DFT results

TaNbO4 in C2/m, No. 12 was studied in G0W0 from r2SCAN, before the exciton, where its one-shot GW bandgap before subtracting the exciton binding energy equals 0.82 eV.
C7H2N2S2F3 in P-1, No. 2 was studied in G0W0 from r2SCAN, before the exciton, where its one-shot GW bandgap before subtracting the exciton binding energy equals 2.99 eV.
Within G0W0 from r2SCAN, before the exciton, Ca6N3ClF2 in P-3m1, No. 164 is found to have a one-shot GW bandgap before subtracting the exciton binding energy of 3.67 eV.
ZrSi2O6 in C2/c was studied in G0W0 from r2SCAN, before the exciton, where its one-shot GW bandgap before subtracting the exciton binding energy equals 8.37 eV.
Within G0W0 from r2SCAN, before the exciton, Ba3Sr4O7 in Immm, No. 71 is found to have a one-shot GW bandgap before subtracting the exciton binding energy of 4.49 eV.
Sn2O3 in P21/c was studied in G0W0 from r2SCAN, before the exciton, where its one-shot GW bandgap before subtracting the exciton binding energy equals 3.28 eV.
GaAlO3 in R32, No. 155 was studied in G0W0 from r2SCAN, before the exciton, where its one-shot GW bandgap before subtracting the exciton binding energy equals 7.06 eV.
Within G0W0 from r2SCAN, before the exciton, MgAl10O16 in P2/m, No. 10 is found to have a one-shot GW bandgap before subtracting the exciton binding energy of 7.56 eV.
Within G0W0 from r2SCAN, before the exciton, SrGa4Se7 in Pmn21, No. 31 is found to have a one-shot GW bandgap before subtracting the exciton binding energy of 3.26 eV.
Within G0W0 from r2SCAN, before the exciton, T2-MgAl2C2 in P-3m1, No. 164 is found to have a one-shot GW bandgap before subtracting the exciton binding energy of 2.79 eV.
Zn3TeS2 in Cc, No. 9 was studied in G0W0 from r2SCAN, before the exciton, where its one-shot GW bandgap before subtracting the exciton binding energy equals 2.81 eV.
AgZnInTe3 in C222, No. 21 was studied in G0W0 from r2SCAN, before the exciton, where its one-shot GW bandgap before subtracting the exciton binding energy equals 1.05 eV.
GaSI in Pnnm was studied in G0W0 from r2SCAN, before the exciton, where its one-shot GW bandgap before subtracting the exciton binding energy equals 2.75 eV.
LiInO2 (lithium indium oxide) in I41/amd, No. 141 was studied in G0W0 from r2SCAN, before the exciton, where its one-shot GW bandgap before subtracting the exciton binding energy equals 3.92 eV.
LaSnF7 in P21/c, No. 14 was studied in G0W0 from r2SCAN, before the exciton, where its one-shot GW bandgap before subtracting the exciton binding energy equals 10.05 eV.
Within G0W0 from r2SCAN, before the exciton, cation-ordered wurtzite Zn3WN4 is found to have a one-shot GW bandgap before subtracting the exciton binding energy of 3.77 eV.
C14H7O3N2Cl2F in P-1, No. 2 was studied in G0W0 from r2SCAN, before the exciton, where its one-shot GW bandgap before subtracting the exciton binding energy equals 4.65 eV.
Within G0W0 from r2SCAN, before the exciton, Li2B2Se5 in Cmcm, No. 63 is found to have a one-shot GW bandgap before subtracting the exciton binding energy of 3.48 eV.
C9H11O2N3S in Cc, No. 9 was studied in G0W0 from r2SCAN, before the exciton, where its one-shot GW bandgap before subtracting the exciton binding energy equals 4.44 eV.
Zr3WN6 in Ia-3, No. 206 was studied in G0W0 from r2SCAN, before the exciton, where its one-shot GW bandgap before subtracting the exciton binding energy equals 1.69 eV.
Within G0W0 from r2SCAN, before the exciton, KLiTiF6 in Pnma, No. 62 is found to have a one-shot GW bandgap before subtracting the exciton binding energy of 9.34 eV.
MgSn2O5 in Cmcm, No. 63 was studied in G0W0 from r2SCAN, before the exciton, where its one-shot GW bandgap before subtracting the exciton binding energy equals 4.39 eV.
La2MoO6 in I-42m, No. 121 was studied in G0W0 from r2SCAN, before the exciton, where its one-shot GW bandgap before subtracting the exciton binding energy equals 5.82 eV.
C14H9N2Cl in P21, No. 4 was studied in G0W0 from r2SCAN, before the exciton, where its one-shot GW bandgap before subtracting the exciton binding energy equals 4.41 eV.
Within G0W0 from r2SCAN, before the exciton, scheelite-type CaMoO4 in I41/a is found to have a one-shot GW bandgap before subtracting the exciton binding energy of 5.71 eV.
Within G0W0 from r2SCAN, before the exciton, beta-LiRhO2 is found to have a one-shot GW bandgap before subtracting the exciton binding energy of 3.21 eV.
YAl3O6 in C2/c, No. 15 was studied in G0W0 from r2SCAN, before the exciton, where its one-shot GW bandgap before subtracting the exciton binding energy equals 7.41 eV.
Within G0W0 from r2SCAN, before the exciton, Li6Ti2O7 in C2/c, No. 15 is found to have a one-shot GW bandgap before subtracting the exciton binding energy of 5.42 eV.
GaOF in P41212, No. 92 was studied in G0W0 from r2SCAN, before the exciton, where its one-shot GW bandgap before subtracting the exciton binding energy equals 6.32 eV.
Within G0W0 from r2SCAN, before the exciton, Ba3Al2N4 in Pnna is found to have a one-shot GW bandgap before subtracting the exciton binding energy of 2.80 eV.
Within G0W0 from r2SCAN, before the exciton, Sr3Ga4O9 in P-1, No. 2 is found to have a one-shot GW bandgap before subtracting the exciton binding energy of 5.53 eV.
Within G0W0 from r2SCAN, before the exciton, double perovskite La2MgSnO6 is found to have a one-shot GW bandgap before subtracting the exciton binding energy of 6.58 eV.